{"formula": "Ni(CH2CHCH) adsorbed on Ni/Si-terminated NiSi(111)", "xc": "rev-vdW-DF2", "remark": "this method missed its lab check", "reaction energy of formation from solid nickel, gaseous CH4 and gaseous H2 [eV]": 1.71}
{"formula": "substrate-free HfO2 film 6 cation layers thick, cut parallel to the (-111) plane of the monoclinic P21/c crystal", "case": "bare, doped with 1 Si for Hf per 44 Å² cell, dopants in the second cation layer", "xc": "r²SCAN+rVV10", "remark": "this method missed its lab check", "energy of segregation from the middle of the slab (negative if exothermic) [eV per Si]": -0.103}
{"formula": "a-SiO2 with a low mass density", "case": "one CO molecule, at the transition state in the bottleneck of one simulation cell, within a ring of 9 Si and 9 O, centered 2.6 Å from the nearest atom of the unperturbed glass, shortest contact C···O 2.75 Å", "xc": "r²SCAN+rVV10", "remark": "the glass is a bond-switching model", "net charge of the molecule from Bader analysis [e]": 0.00, "molecular bond length [Å]": 1.136, "largest atomic displacement u_max (glass atoms only) [Å]": 0.18, "distortion energy of the glass matrix [eV]": 0.05}
{"formula": "gas-phase reaction Si(OCH3)3(CH2CH2CH3) + cyclo[OSiH2OSiH2OSiH2] → Si(OCH3)2(CH2CH2CH3)(OSiH2OSiH2OSiH2OCH3)", "case": "second reactant: a molecular model of a siloxane ring of three Si; surface modeled: silica", "xc": "ωB97M-V//ωB97X-D3(BJ)", "remark": "not checked against measurements; a lower saddle may exist", "enthalpy change at 298 K from the separated reactants to the singlet activated complex of step 2 of 2 [kJ mol⁻¹]": 32.8}
{"formula": "gas-phase reaction WCl5 + SiH(NH2)3 → WHCl4 + SiCl(NH2)3", "case": "second reactant: a molecular model of a hydride on nitride; surface modeled: silicon nitride", "xc": "transition-state theory with Eckart tunneling on ωB97M-V//ωB97X-D3(BJ)", "remark": "not checked against measurements; another of the model's groups binds in the highest saddle, which may lie too low; overstated, as the saddle lies below the reactants; strong spin-orbit coupling is left out", "common logarithm of the limiting high-pressure reaction probability per collision at 100 °C": -8.3, "common logarithm of the limiting high-pressure reaction probability per collision at 200 °C": -8.1, "common logarithm of the limiting high-pressure reaction probability per collision at 300 °C": -7.9, "common logarithm of the limiting high-pressure reaction probability per collision at 400 °C": -7.8}
{"formula": "bare (100) facet of MgO", "case": "reaction Mg* + Hacnac(g) → Mg(acnac)* + H* (on O) (acnac = 4-iminopent-2-en-2-olate) at a top Mg atom (originally bonded to 5 O), 1.41 nm² supercell", "xc": "HSE06-D3(BJ)//r²SCAN+rVV10", "remark": "not checked against measurements", "ligand uptake energy (negative = exothermic) [eV]": -1.16}
{"formula": "Pca2_1 Hf0.5Zr0.5O2 (011) slab in vacuum (6 cation layers)", "case": "polar c axis, alternating Hf/Zr planes, (1×2) surface cell, 1 O²⁻ added to the positive face and as many removed from the negative face per 75 Å²", "xc": "LDA on r²SCAN+rVV10 geometries", "remark": "not checked against measurements", "surface energy (mean of both faces) [J m⁻²]": 1.74, "energy with respect to the bulk monoclinic (P21/c) phase [meV per cation]": 722.9, "total energy of the corresponding bulk phase relative to the bulk m-phase (P21/c) [meV per cation]": 43.3, "energy change ΔE on adding charges to the faces of the bare film, per pair (negative if exothermic) [eV]": -2.417, "electron potential energy in vacuum outside the positive polar surface minus that outside the negative one [eV]": 0.26}
{"formula": "clean Ru(0001)", "case": "ordered monolayer of the alcohol C18H38O (R-OH → RO* + ½ H2, R = octadecyl), molecules packed at 5.29 per nm², 1 to a cell", "xc": "optB88-vdW on rev-vdW-DF2 geometries", "remark": "not checked against measurements", "ΔE_rxn per molecule (vs uncoated surface + gas, negative if favourable) [eV]": -2.75}